formula; space group; theory; remark; energy of mixing ΔE_mix (reference states: SiSb2O7 and SiAs2O7, both in space group P63/m) [meV atom⁻¹]
As3 O14 Sb1 Si2; P3; SevenNet-0 (machine-learned potential); doubtful: the cell and its end members may not have kept one structure; 5.480